DFT results

Q: What does r2SCAN+rVV10 give for TlCrHfSe4 in P2/m?
A: The average Bader charge of Tl is 0.62 e, the average Bader charge of Cr is 1.26 e, the average Bader charge of Hf is 2.11 e and the average Bader charge of Se is -1.00 e.